Simulation summary

We ran HSE06 on r2SCAN+rVV10 geometries on monoclinic HfO2, space group P21/c, with Mg on 3.12% and Nb on 6.25% of cation sites (zero stress, one Hf29Nb2MgO64 special quasirandom structure (SQS)) (remark: not checked against measurements) and found that its energy of the highest filled state with respect to the polar Pca2_1 phase's, with the anions as the alignment reference is 0.01 eV and its CBO with respect to the polar Pca21 phase, aligned at the anions is -0.07 eV.